## AgCuF<sub>3</sub> in P-1
r²SCAN+U results
net magnetization: 0.00 μB per atom